First-principles data

compound  space group  system  functional  E_f [eV]
YbCuPbSe3  Cmcm  neutral H interstitial, 36-atom cell, from the pure elements  MACE-MPA-0 (machine-learned potential)  -0.29
Ca₈As₅Se  I-4, tetragonal  point defect Asᵢ×, 28-atom cell, from the pure elements  PET-OMAD-S (machine-learned potential)  1.18